First-principles data

ωB97X-D3(BJ) run on metathesis reaction Ti(CH3)F3 + Al(CH3)3 → Ti(CH3)2F2 + Al(CH3)2F in the gas phase finished: new Ti–C bond length in the first product = 2.04 Å, Mayer bond index for the Ti-C bond formed in the first product = 1.12, Hirshfeld charge of Ti in the first product = 0.66 e, new Al–F bond length in the second product = 1.67 Å, second-product Mayer bond order for the newly created Al–F bond = 1.06, net charge on Al in the second product from Hirshfeld population analysis = 0.65 e